Simulation summary

Crystal; Space group; Case; Functional; Remark; Result; observed
Co4GePt; No. 187; -; r²SCAN; -; magnetic moment 1.18 μB/atom; -
WO3; P4/nmm; -1% biaxial strain in the (100) plane; r²SCAN; doubtful; electron effective mass 0.27 m_0; unstrained WO3 (P21/c): electron mass = 0.9 m_e (298 K, approximate value)
Cu2O; No. 224; (111) plane strained biaxially by +1.2%; PBEsol; without LO-TO splitting; ω_max(Γ) 661 cm^-1; unstrained Cu2O (Pn-3m): highest zone-centre phonon = 79 meV, or 637 cm⁻¹ (Γ4- (Γ15-) mode)
Bi2O2Se; No. 139; -; PBE+D3(BJ); -; min. optical phonon freq. at Γ (imag. as negative) 42.93 cm^-1; -